Q: What does DFT (r2SCAN) give for AlAg2Sr2 (space group #71)?
A: The volumetric mass density is 5.10 g/cm^3, the decomposition energy ΔEd (compound minus competing phases) is 5 meV per atom, the cohesive energy is 2.87 eV per atom and the D(EF) is 0.47 per eV per atom.

Q: What does rev-vdW-DF2 give for RhAcSr (space group #59)?
A: The volumetric mass density is 6.51 g/cm^3, the decomposition energy ΔEd (compound minus competing phases) is 17 meV per atom and the D(EF) is 0.44 per eV per atom.